amorphous mixed oxide of indium, gallium and zinc in the atomic proportions 1:3:2, In atom (bonded to 5 O at 2.06 to 2.31 Å), defect-free, melt-quenched sample 4 | LAK on r2SCAN geometries (remark: such values missed their lab check, which had only other elements; a learned potential made the glass; the sign means little, as η is near 1) | quadrupole coupling C_Q of ¹¹⁵In: -177 MHz
am-In$_{2}$O$_{3}$, In atom (bonded to 7 O; 2.79 Å from the defect) at interstitial H (charge +1; as a hydroxyl; nearest metals In at 2.5 Å, In at 2.5 Å, In at 2.7 Å, In at 2.8 Å and In at 2.9 Å) | HSE06 on r2SCAN geometries (remark: such values missed their lab check, which had only other elements; a learned potential made the glass) | quadrupole coupling C_Q of ¹¹⁵In: -151 MHz
amorphous In-Ga-Zn oxide (In:Ga:Zn = 2:1:2), In atom (bonded to 6 O; 3.79 Å from the defect) at interstitial H (charge -1; as a hydroxyl; nearest metals Zn at 2.5 Å, In at 2.6 Å, Ga at 2.6 Å, Zn at 2.6 Å and Zn at 2.7 Å) | HSE06 on r2SCAN geometries (remark: such values missed their lab check, which had only other elements; a learned potential made the glass; it may ionize in a larger cell; metals trap two of the electrons, and in HSE06 such forms are almost never as stable as charge +1) | quadrupole coupling C_Q of ¹¹⁵In: -282 MHz
amorphous oxide of In and Zn in the atomic ratio 5:1, In atom (bonded to 5 O; 2.74 Å from the defect) at an O vacancy (charge +2; the missing O was bonded to 3 In; nearest metals In at 2.0 Å, In at 2.3 Å, In at 2.7 Å, In at 3.2 Å and In at 3.3 Å) | LAK on r2SCAN geometries (remark: such values missed their lab check, which had only other elements; a learned potential made the glass) | quadrupole coupling C_Q of ¹¹⁵In: 356 MHz
am-InGaZnO$_{4}$, In atom (bonded to 5 O and 1 H; to 6 O without the defect; 1.94 Å from the defect) at an O vacancy holding one H (charge +1; as H on metal; the missing O was bonded to 3 In and 1 Zn; nearest metals Zn at 2.1 Å, In at 2.1 Å, In at 2.6 Å, In at 2.8 Å and Ga at 3.0 Å) | r2SCAN (remark: such values missed their lab check, which had only other elements; a learned potential made the glass; the structure isn't a minimum in HSE06) | quadrupole coupling C_Q of ¹¹⁵In: -235 MHz | field-gradient asymmetry η: 0.83
amorphous mixed oxide of indium, gallium and zinc in the atomic proportions 3:1:1, In atom (bonded to 6 O at 2.12 to 2.45 Å), defect-free, melt-quenched sample 2 | LAK on r2SCAN geometries (remark: such values missed their lab check, which had only other elements; a learned potential made the glass; the sign means little, as η is near 1) | quadrupole coupling C_Q of ¹¹⁵In: -177 MHz
amorphous oxide of In and Ga in the atomic ratio 3:1, In atom (bonded to 5 O; to 6 O without the defect; 2.77 Å from the defect) at an O vacancy (charge +2; the missing O was bonded to 3 In and 1 Ga; nearest metals In at 2.2 Å, Ga at 2.3 Å, In at 2.3 Å, In at 2.8 Å and Ga at 3.1 Å) | LAK on r2SCAN geometries (remark: such values missed their lab check, which had only other elements; a learned potential made the glass) | quadrupole coupling C_Q of ¹¹⁵In: -212 MHz
amorphous In-Ga-Zn oxide (In:Ga:Zn = 5:1:3), In atom (bonded to 5 O; to 6 O without the defect; 3.88 Å from the defect) at an O vacancy holding two H (charge 0; as two H on metals; the missing O was bonded to 3 In and 1 Zn; nearest metals In at 1.9 Å, In at 2.5 Å, In at 2.5 Å, Zn at 2.6 Å and In at 3.6 Å) | r2SCAN (remark: such values missed their lab check, which had only other elements; a learned potential made the glass) | quadrupole coupling C_Q of ¹¹⁵In: -323 MHz | field-gradient asymmetry η: 0.24
amorphous mixed oxide of indium, gallium and zinc in the atomic proportions 1:1:4, In atom (bonded to 5 O at 2.00 to 2.29 Å), defect-free, melt-quenched sample 3 | r2SCAN (remark: such values missed their lab check, which had only other elements; a learned potential made the glass) | quadrupole coupling C_Q of ¹¹⁵In: -203 MHz | field-gradient asymmetry η: 0.47
amorphous mixed oxide of indium, gallium and zinc in the atomic proportions 3:1:2, In atom (bonded to 6 O; 3.66 Å from the defect) at an O vacancy holding one H (charge +1; as H on metal; the missing O was bonded to 1 In, 1 Ga and 2 Zn; nearest metals Zn at 2.0 Å, Zn at 2.0 Å, In at 2.5 Å, Ga at 2.9 Å and Ga at 3.2 Å) | LAK on r2SCAN geometries (remark: such values missed their lab check, which had only other elements; a learned potential made the glass) | quadrupole coupling C_Q of ¹¹⁵In: 279 MHz
amorphous mixed oxide of indium, gallium and zinc in the atomic proportions 10:1:1, In atom (bonded to 5 O; 3.18 Å from the defect) at interstitial H (charge +1; as a hydroxyl; nearest metals In at 2.6 Å, In at 2.6 Å, In at 3.0 Å, In at 3.1 Å and In at 3.2 Å) | HSE06 on r2SCAN geometries (remark: such values missed their lab check, which had only other elements; a learned potential made the glass; includes a lasting rearrangement of the glass) | quadrupole coupling C_Q of ¹¹⁵In: -79 MHz
amorphous oxide of In and Ga in the atomic ratio 1:1, In atom (bonded to 5 O at 2.05 to 2.25 Å), defect-free, melt-quenched sample 1 | r2SCAN with semicore states (remark: such values missed their lab check, which had only other elements; a learned potential made the glass) | quadrupole coupling C_Q of ¹¹⁵In: 360 MHz
amorphous mixed oxide of indium, gallium and zinc in the atomic proportions 4:2:3, In atom (bonded to 6 O at 2.09 to 2.51 Å), defect-free, melt-quenched sample 1 | LAK on r2SCAN geometries (remark: such values missed their lab check, which had only other elements; a learned potential made the glass) | quadrupole coupling C_Q of ¹¹⁵In: -235 MHz
amorphous In-Ga-Zn oxide (In:Ga:Zn = 1:1:2), In atom (with a share of the trapped electrons; neighbours O at 2.14, 2.15, 2.29 and 2.31 Å; nearest metal In at 2.80 Å; 5.02 Å from the defect) at interstitial H (charge -1; as a hydroxyl; nearest metals Ga at 2.4 Å, In at 2.6 Å, Zn at 2.9 Å, Ga at 3.1 Å and Ga at 3.3 Å) | HSE06 on r2SCAN geometries (remark: such values missed their lab check, which had only other elements; a learned potential made the glass; metals trap two of the electrons, and in HSE06 such forms are almost never as stable as charge +1; includes a lasting rearrangement of the glass) | quadrupole coupling C_Q of ¹¹⁵In: 341 MHz | field-gradient asymmetry η: 0.28
amorphous oxide of In and Zn in the atomic ratio 1:3, In atom (bonded to 6 O; 2.57 Å from the defect) at an O vacancy (charge +2; the missing O was bonded to 3 In and 1 Zn; nearest metals Zn at 1.7 Å, In at 2.6 Å, In at 2.7 Å, In at 2.8 Å and Zn at 3.2 Å) | r2SCAN (remark: such values missed their lab check, which had only other elements; a learned potential made the glass; includes a lasting rearrangement of the glass) | quadrupole coupling C_Q of ¹¹⁵In: 211 MHz | field-gradient asymmetry η: 0.40
amorphous mixed oxide of indium, gallium and zinc in the atomic proportions 3:2:1, In atom (bonded to 6 O at 2.10 to 2.45 Å), defect-free, melt-quenched sample 2 | r2SCAN (remark: such values missed their lab check, which had only other elements; a learned potential made the glass) | quadrupole coupling C_Q of ¹¹⁵In: -245 MHz | field-gradient asymmetry η: 0.61